DFT results

| Formula | Symmetry | Case | Functional | Remark | Result |
|---|---|---|---|---|---|
| rearranged NH2- and NH-terminated amorphous Si3N4 surface in which 1.7 NH2 groups per nm² have been replaced by chlorine | - | reaction NH2(surface) + 1/2 Cl2(g) → Cl(surface) + 1/2 N2(g) + H2(g), simulation cell with a 1.16 nm² cross-section parallel to the surface | HSE06//r²SCAN+rVV10 | not checked against measurements; its edge-sharing tetrahedra may be unusually reactive; one patch of a glass that a learned potential made | mean differential reaction energy over the range from zero to this coverage -0.35 eV |
| m-hafnium dioxide | - | hafnium self-interstitial (Hf_i), charge +2, atom: Hf with 7 O at 2.11 to 2.47 Å and 2 Hf at 2.55 to 2.78 Å, part of the defect | HSE06 ΔSCF on r²SCAN geometries | such values missed their lab check, which had only other elements; the frozen core may make Hf's shifts 10 to 20% too large | Hf 4f binding energy shift with respect to the pristine bulk -1.65 eV |
| initially bare TiN(100) after substitution of 8.4 N/nm² by O | - | simulation cell with a 0.71 nm² cross-section parallel to the surface | rev-vdW-DF2//r²SCAN+rVV10 | - | WF 2.83 eV; work function shift with respect to the unmodified surface -0.35 eV |
| wurtzite GaN | P63mc | P on N's site, charge +1, spin 1/2, about C1 symmetry, nucleus: N with 4 Ga at 1.92 to 1.97 Å, 3.22 Å from the atom with the most spin | DFT-HSE06 | - | PAW-sphere p spin population of the atom 0.074 electrons |
| gas-phase dissociative electron attachment e⁻ + AlCl2(OMe) → AlCl2 + OCH3⁻ | - | - | ωB97M-V//ωB97X-D3(BJ) | not checked against measurements | reaction threshold energy from thermochemistry at 0 K 3.38 eV |
| slab model of the orthorhombic Pca21 ZrO2 (100) surface (free-standing, 4 cation layers) | - | polar c axis, bare surfaces | r²SCAN on r²SCAN+rVV10 geometries | not checked against measurements | E_rel of the parent crystal (reference: bulk monoclinic P21/c) 50.0 meV per cation |
| Ca-doped tetragonal (P42/nmc) HfO2 with Ca on 3.12% of cation sites and compensating vacancies on 1.56% of O sites | - | in-plane cell vectors of the polar phase's (111) plane scaled by +1% biaxial strain, own orientation of lowest energy, one special quasi-random Hf31CaO63 cell | HSE06 on r²SCAN+rVV10 geometries | the same calculation in r2SCAN+rVV10 missed its lab check; the tetragonal cell is distorted, and is tetragonal only on average | relative energy with respect to the ferroelectric Pca2_1 film 45.7 meV per formula unit |
| the C54 TiSi2(001) / 11.9 F atoms per nm² / C54 TiSi2(001) junction | - | listed from the bottom up, close-packed rows parallel, with a the shortest axis and c the longest | RPBE | the same calculation in r2SCAN missed its lab check; an idealized interface; the parted faces rebuild; a small or negative work is unsure; a lower structure may exist | work of separation at the weakest cut 0.13 J m-2 |